DFT results

BiScUO6 (space group P-31c, no. 163) was studied in r²SCAN, where its energy separation between the two highest valence bands equals 0.67 eV.
Within r²SCAN, NaGe2N3 (space group Cmc21, no. 36) is found to have an energy separation between the two highest valence bands of 0.00 eV.
Within r²SCAN+rVV10, Sr2PaP3 (space group C2/m, no. 12) is found to have an energy separation between the two highest valence bands of 0.00 eV.
C16H21NO2 (space group P21, no. 4) was studied in r²SCAN+rVV10, where its energy separation between the two highest valence bands equals 0.00 eV.
Na4Cd3(CO3)4(OH)2 (space group P21/c, no. 14) was studied in r²SCAN+rVV10, where its energy separation between the two highest valence bands equals 0.00 eV.
PbZn(SeO4)2 (space group R-3, no. 148) was studied in r²SCAN, where its energy separation between the two highest valence bands equals 0.00 eV.
Within r²SCAN, Y3PS6 (space group Cmc21) is found to have an energy separation between the two highest valence bands of 0.11 eV.
C12H14N2OS (space group P-1, no. 2) was studied in r²SCAN+rVV10, where its energy separation between the two highest valence bands equals 0.14 eV.
Within r²SCAN, NaIn5S8 (space group F-43m) is found to have an energy separation between the two highest valence bands of 0.00 eV.
K3GaBi2 (space group Ibam, no. 72) was studied in r²SCAN+rVV10, where its energy separation between the two highest valence bands equals 0.00 eV.
K3Hg2CdF9 (space group P-3m1, no. 164) was studied in r²SCAN, where its energy separation between the two highest valence bands equals 0.00 eV.
KCuBr2 (space group Cmcm, no. 63) was studied in r²SCAN+rVV10, where its energy separation between the two highest valence bands equals 0.03 eV.
Within r²SCAN, HfO2 (space group P42/nmc) is found to have an energy separation between the two highest valence bands of 0.00 eV.
Within r²SCAN, Ag3OF (space group P21/c, no. 14) is found to have an energy separation between the two highest valence bands of 0.00 eV.
Within r²SCAN+rVV10, C12H9ClN2O (space group P-1, no. 2) is found to have an energy separation between the two highest valence bands of 0.08 eV.
Ba4SbAsI2 (space group P2/m, no. 10) was studied in r²SCAN+rVV10, where its energy separation between the two highest valence bands equals 0.12 eV.